Simulation summary

compound & symmetry & case & method & remark & result & measured \\
\hline
C$_6$Ge$_2$Si$_5$Sn$_3$ & P3m1, no. 156 & - & rev-vdW-DF2 & - & mean atomic volume 15 Å³/atom & - \\
Bi$_3$S$_2$SbTe$_4$ & R3m, no. 160 & - & rev-vdW-DF2 & - & theoretical minimum direct band gap 0.432 eV & - \\
Zr2NbReS8 & Imm2 & - & DFT-r2SCAN & - & electronic DOS in a window of about ±0.4 eV centered on the Fermi energy 0.303 states/eV per atom & - \\
AuCaGa$_6$ & P4/mmm, no. 123 & - & DFT-r2SCAN & doubtful: the k-mesh, or the interpolation on it, may be too coarse & electronic DOS in a window of about ±0.2 eV centered on the Fermi energy 0.277 states/eV per atom & - \\
C$_{22}$I$_{14}$ & C2/m, no. 12 & - & r2SCAN+D3(BJ) & - & avg. 1NN shell distance (I site) 2.088 Å & - \\
NpIr2Ge2 & I4/mmm & - & DFT (LDA) & - & mean atomic volume 17 Å³/atom & - \\
Co$_5$Ge$_3$Pd & Amm2, no. 38 & - & SCAN+rVV10 & doubtful: it includes the strain energy of another functional's geometry & formation energy -0.2 eV atom⁻¹ & - \\
Cu$_2$Ti$_2$VZr$_3$ & C2, no. 5 & in the Zr$_3$Ti$_2$VPd$_2$ lattice & DFT-r2SCAN & - & ⟨d$_{NN}$⟩ 2.668 Å; Cu-site bond length averaged over the 12 nearest neighbours 2.923 Å & - \\
RhTi$_3$W$_2$ & I4/mmm, no. 139 & ordered I4/mmm structure with 67% unlike-atom pairs & DFT (LDA) & doubtful: it includes the strain energy of another functional's geometry & energy relative to the P4/mmm ordering 12.62 meV/atom & - \\
C2N2O3 & Pnma & - & evGW@r2SCAN & - & theoretical minimum direct band gap 7.744 eV & - \\
α-O$_4$Sr$_2$V & - & biaxial ε$_∥$ = +0.75%, (001) plane & DFT-HSE06 & - & net magnetic moment μ 0.1 μB per atom & - \\
CdIn$_2$S$_4$ & R$\bar{3}$m, no. 166 & - & rev-vdW-DF2 & - & direction-averaged hole mass m$_h$ (harmonic mean) 0.782 m_0 & CdIn2S4 (Fd-3m): hole mass = 0.3 m_e \\